Mg16VAl12 in R3m by DFT (r2SCAN) -> mean Mg Bader volume 8.0 Å^3, mean V Bader volume 20.8 Å^3, mean Al Bader volume 34.6 Å^3
YNb₂Pd₉ in I4/mmm, #139 by DFT (r2SCAN) -> mean Y Bader volume 13.3 Å^3, mean Nb Bader volume 12.9 Å^3, mean Pd Bader volume 17.0 Å^3